Calculated properties

Formula  Space group  Theory  Result
WCr  Pm-3m  r²SCAN  Fermi-level density of states g(EF) in the presence of SOC 0.42 per eV per atom; cohesive energy per atom with spin-orbit coupling (SOC) 5.39 eV/atom
NbRuTa₄  Cmmm  r²SCAN  bulk modulus B0 223 GPa
Co₃FO₅  Pmn2₁  r2SCAN+U  avg. Bader vol. (Co) 6.8 Å³; avg. Bader vol. (O) 9.8 Å³; avg. Bader vol. (F) 9.6 Å³
CaHfN₂  R-3m  HSE06  calculated E_gap 1.46 eV
ordered GeSe₀.₈₇₅S₀.₁₂₅  P-1  r2SCAN+rVV10 shifted to the HSE06 gap  589 nm refractive index along an indicatrix axis inclined at 58° to b 4.28; refractive index n at 30° from [100] (λ = 589 nm) 4.35; refractive index at 589 nm for light polarized nearly perpendicular to the ab plane 4.70
CaBiFe2O6  R3  r2SCAN+U  bismuth site moment 0.09 Bohr magnetons
AgPt₂Ti₂  P4/mbm  r²SCAN  N(EF) 0.61 per eV per atom
GeO₅Sc₅  C2/m  r²SCAN  N(EF) 0.20 per eV per atom
CoIrTi₂Y  I4mm  r²SCAN  avg. Bader charge (Y) 1.69 e; avg. Bader charge (Ti) 1.19 e; avg. Bader charge (Co) -1.73 e; avg. Bader charge (Ir) -2.34 e
C₃ScTiW₂  Cm  r²SCAN  avg. Bader charge (Sc) 1.65 e; avg. Bader charge (Ti) 1.68 e; avg. Bader charge (W) 1.01 e; avg. Bader charge (C) -1.78 e
Cu2Co3Mn3O16  Cm  r2SCAN+U shifted to the HSE06 gap  RI (long-wavelength limit) 3.34; high-frequency dielectric constant 11.2; 589 nm refractive index 3.38; long-wavelength birefringence 0.363; birefringence at 589 nm 0.026; threshold energy for direct absorption of 1 per micrometer 1.45 eV
Cs2PoF6  P-3m1  r²SCAN  electron DOS effective mass 2.8 m_e; 300 K effective density of conduction-band states NC 1.2e+20 cm⁻³; E_CB2 − E_CB1 0.78 eV; effective mass (holes) 18 m_e; hole density-of-states effective mass 24 m_e; 300 K effective density of valence-band states NV 3e+21 cm⁻³
Ca₂IrMg₃  P6₃/mmc  r²SCAN  Fermi-level density of states g(EF) in the presence of SOC 0.77 per eV per atom; cohesive energy per atom with spin-orbit coupling (SOC) 2.83 eV/atom
ScRuPtZn  Pmmm  r²SCAN  average interband ε₂ between 800 and 2500 nm 27
creedite (Ca₃Al₂(SO₄)(OH)₂F₈·2H₂O)  -  r²SCAN  conduction-band effective mass 0.57 m_e
Ca5In2  R-3m  r²SCAN  avg. Bader vol. (Ca) 18.7 Å³; avg. Bader vol. (In) 70.4 Å³